Calculated properties

face-centered cubic Co, Sn at a substitutional site (SnCo) by RPBE => local moment of the impurity atom -0.1 Bohr magnetons, defect-induced change in total magnetic moment -3.6 Bohr magnetons